| Compound | Symmetry | System | Functional | Remark | Result |
|---|---|---|---|---|---|
| (100) SnRaLi2Se4 surface | I-42m, no. 121 | t_film = 7.1 Å | HSE06 hybrid DFT | - | calculated smallest direct gap 3.014 eV |
| ZrHf3P3O | Imma, no. 74 | - | DFT (PBEsol) | - | density of states within about 0.4 eV of the Fermi level 0.493 states/eV per atom |
| (110) Pt5Co4Fe surface | Pmmm, no. 47 | t_film = 6.5 Å | r2SCAN meta-GGA | - | mean distance to the nearest neighbour 2.600 Å; distance between the film's outermost nuclei 4.361 Å; shortest distance between two atoms 2.590 Å |
| UOs2Si2 | C2/m | neutral Os vacancy, 30-atom cell | SOGGA | - | density of states within about 0.4 eV of the Fermi level 1.177 states/eV per atom; net spin moment of the cell 0.003 μB; largest spin moment on one atom 1.417 μB |
| InCr2S4 | I41/amd, no. 141 | Sn substituting for Cr, 1/8 substitution | N12 | - | density of states within about 0.4 eV of the Fermi level 0.483 states/eV per atom; spin polarisation near the Fermi level -22.13 %; net spin moment of the cell 18.43 μB; largest spin moment on one atom 2.683 μB |
| Hf3S2SeTe3 | R3, no. 146 | two-dimensional structure, 1L nanosheet | rVV10 | - | work function 4.76 eV |
| MoN | P63/mmc, no. 194 | - | WC | - | density of states within about 0.4 eV of the Fermi level 0.421 states/eV per atom |
| Ga2Li2SeTe3 | C2, no. 5 | - | r2SCAN meta-GGA | - | hole mass (harmonic mean over directions) 0.399 m_e; shear modulus (Hill average) 15.66 GPa; Young's modulus (Hill average) 40.43 GPa; highest zone-centre vibration of the computed cell 334.3 cm⁻¹; Poisson's ratio (Hill average) 0.291; longitudinal speed of sound in a polycrystal 3.426 km/s |
| CuNi2PdSc4 | R-3m, no. 166 | neutral Cu-on-Sc antisite defect (next to 3 Cu, 4 Ni and 1 Pd), 32-atom supercell, referenced to the pure elements | r2SCAN meta-GGA | - | formation energy 1.32 eV |
| BiPd2Sr | Pmmn, no. 59 | - | r2SCAN meta-GGA | - | lattice constant a 4.786 Å; lattice constant b 7.163 Å; lattice constant c 5.734 Å; density 8.606 g/cm³; mean distance to the nearest neighbour 2.861 Å; mean distance from Bi to its 6 nearest neighbours 2.820 Å |
| NiSr2O3Cl | - | film, in (100) orientation,, ~8 Å thick, outermost Ni replaced by Mn | DFT (PBEsol) | - | largest spin moment on one atom 2.663 μB |
| (110) Al5Ir4Ta surface | P4/mmm, no. 123 | t_film = 8.3 Å | r2SCAN meta-GGA | - | work function 4.85 eV |
| chalcopyrite MgGeAs2 | - | Ga substituting for Ge, 1/8 substitution | PET-MAD-S 1.6+D3(BJ) (machine-learned potential) | - | substitution energy -0.42 eV |
| ZrHf2O | Pnna, no. 52 | - | DFT (PBEsol) | - | density of states within about 0.4 eV of the Fermi level 0.517 states/eV per atom; shear modulus (Hill average) 87.32 GPa; Young's modulus (Hill average) 220.4 GPa; Poisson's ratio (Hill average) 0.262; longitudinal speed of sound in a polycrystal 4.894 km/s; transverse speed of sound in a polycrystal 2.780 km/s |
| Ni4Au2Sn7 | - | (001) film, about 8 Å thick (on the ordered crystal's own axes), with In for the outermost Sn | DFT (PBEsol) | - | density of states within about 0.2 eV of the Fermi level 0.628 states/eV per atom |
| (11-20) Sc2Te3 surface | R-3, no. 148 | t_film = 3.5 Å | r²SCAN+SOC | doubtful: it includes the strain energy of another functional's geometry | surface energy 0.63 J/m2 |
| FeCo3 | I4/mmm | - | r2SCAN meta-GGA | - | formation energy -0.03 eV/atom |
| CuPd2Sc | - | film, in (100) orientation,, approximately 10 Å in thickness, {110}-oriented in the parent tetragonal frame, manganese in place of the outermost copper | HSE06 hybrid DFT | - | work function 3.91 eV |
| (001) ZnSr2O3 surface | C2/c, no. 15 | t_film = 17.7 Å | HSE12s | - | electron affinity 1.81 eV |
| Ru6CaP4 | P-6m2, no. 187 | Se substituting for P (9-fold site), 1/12 substitution | MACE-MPA-0 (machine-learned potential) | - | substitution energy 2.51 eV |
| Pt3MnO6 | Cmmm, no. 65 | neutral Pt vacancy (6-fold site), 30-atom simulation cell | DFT-LDA | not the ground state; doubtful: the moment doesn't fit the electron count, so bands are partly filled on this k-mesh | net spin moment of the cell 11.14 μB; largest spin moment on one atom 3.835 μB |
| In2Pt8P | P4/mmm, no. 123 | neutral In self-interstitial, 33-atom simulation cell | r2SCAN meta-GGA | - | density of states within about 0.4 eV of the Fermi level 0.303 states/eV per atom |
| SrNi2Zn3 | P6/mmm | Pt substituting for Ni, 1 in 12 | HSE06 hybrid DFT | - | density of states within about 0.4 eV of the Fermi level 0.382 states/eV per atom |
| BiSn2In9 | P4/mmm, no. 123 | - | DFT (PBEsol) | - | lattice constant a 4.840 Å; lattice constant c 13.48 Å |